| crystal | symmetry | case | method | remark | p-orbital spin population in the atom's PAW sphere [electrons] |
|---|---|---|---|---|---|
| monoclinic hafnium dioxide | P2_1/c, #14 | C_O–La_Hf complex, charge +2, spin 1/2, on the O site with 3 Hf at a mean 2.08 Å, about C1 symmetry, nucleus: O with 1 C at 1.42 Å and 3 Hf at 2.21 to 2.34 Å, 1.42 Å from the atom with the most spin | HSE06 | - | 0.051 |
| quartz (silicon dioxide) | P3_221, #154 | Mg_Si–Cu_i complex, charge +2, spin 3/2, about C1 symmetry, nucleus: O with 1 Si at 1.63 Å, 1 Cu at 1.85 Å and 1 Mg at 1.92 Å, 3.13 Å from the atom with the most spin | HSE06 | - | 0.070 |
| monoclinic gallia | - | In_Ga–V_O complex, charge +1, spin 1/2, on the Ga site with 4 O at a mean 1.84 Å and the O site with 3 Ga at a mean 1.91 Å, about Cs symmetry, nucleus: O with 3 Ga at 1.84 to 1.97 Å, 3.05 Å from the atom with the most spin, mean of 2 alike | HSE06 | this charge is never the stable one | 0.017 |
| alpha-aluminium oxide | R-3c, #167 | point defect Cr_Al, charge -1, spin 2, about C1 symmetry, nucleus: O with 3 Al at 1.81 to 1.93 Å and 1 Cr at 2.17 Å, 2.17 Å from the atom with the most spin | HSE06 | - | 0.015 |
| GaN (gallium(III) nitride) | - | point defect Ru_Ga, charge 0, spin 1/2, about Cs symmetry, nucleus: N with 3 Ga at 1.91 to 1.95 Å and 1 Ru at 2.03 Å, 2.03 Å from the atom with the most spin, mean of 2 alike | HSE06 | - | 0.037 |
| AlN (aluminium nitride) | - | Li_Al–H_i complex, charge +1, spin 1, about Cs symmetry, nucleus: Li with 4 N at 1.90 to 2.16 Å, 1 H at 1.91 Å and 3 Al at 2.50 to 2.54 Å, part of the defect, 2.03 Å from the atom with the most spin | HSE06 | the ground state is unsure | 0.012 |
| monoclinic zirconium oxide | - | Ga_Zr–N_O complex, charge -1, spin 1/2, on the O site with 3 Zr at a mean 2.09 Å, about C1 symmetry, nucleus: O with 1 Ga at 1.93 Å and 2 Zr at 2.01 to 2.13 Å, 2.82 Å from the atom with the most spin | HSE06 | this charge is never the stable one | 0.008 |
| ordered Hf0.5Zr0.5O2 | Pc, #7 | Al_Hf–H_i complex, polar orthorhombic phase, Hf and Zr in alternate (001) planes, charge +1, spin 1/2, about C1 symmetry, nucleus: O with 1 Hf at 2.13 Å, 1 Al at 2.14 Å and 1 Zr at 2.28 Å, with the most spin | HSE06 | a lower, rearranged state exists | 0.664 |